Computed values

Crystal & Symmetry & System & Theory & Result \\
\hline
ordered GaAs₀.₅Sb₀.₅ & P4̄m2 & - & DFT (PBEsol) & a-axis length 4.183 Å; cell parameter along the c axis 11.76 Å; ρ 5.425 g/cm3; mean nearest-neighbour distance 2.543 Å; distance from gallium to the closest atom in its first coordination shell 2.499 Å; largest Ga–ligand distance in the first coordination shell 2.616 Å \\
indium trichloride & - & two-dimensional (2D) nanosheet & DFT (PBEsol) & a-axis length 6.440 Å; mean nearest-neighbour distance 2.529 Å; height difference Δz between the highest and lowest atoms 2.895 Å \\
PtPdSe₄ & P2₁/c & uniaxial strain ε = +2% along [010] & rev-vdW-DF2 & a-axis length 5.913 Å; b lattice parameter 7.947 Å; cell parameter along the c axis 5.766 Å; ρ 7.567 g/cm3; mean nearest-neighbour distance 2.447 Å; distance from selenium to the closest atom in its first coordination shell 2.439 Å \\
Ni₂WMoO₈ & C2/m & - & PBE+U & a-axis length 9.725 Å; b lattice parameter 8.847 Å; cell parameter along the c axis 7.840 Å; cell angle beta (conventional cell) 114.5 ° \\
CaGdNi8B2 & P6/mmm & - & PBE+U & a-axis length 5.013 Å; cell parameter along the c axis 6.923 Å \\
BeCd₄Se₂Te₃ & Cm & uniaxial strain ε = -1% along [001] & DFT (r2SCAN) & a-axis length 22.81 Å; b lattice parameter 4.387 Å; cell parameter along the c axis 6.170 Å; ρ 5.580 g/cm3; mean nearest-neighbour distance 2.572 Å; distance from cadmium to the closest atom in its first coordination shell 2.662 Å \\
PbCdSeTe & R3m & - & DFT (PBEsol) & a-axis length 4.282 Å; cell parameter along the c axis 20.86 Å; ρ 7.912 g/cm3; mean nearest-neighbour distance 2.947 Å \\
VSn₃S₄Se₄ & P3̄m1 & uniaxial strain ε = -1% along [11̄00] & PBE+D3(BJ) & a-axis length 3.631 Å; cell parameter along the c axis 23.32 Å; ρ 5.274 g/cm3; mean nearest-neighbour distance 2.578 Å; distance from sulfur to the closest atom in its first coordination shell 2.566 Å; largest S–ligand distance in the first coordination shell 2.582 Å \\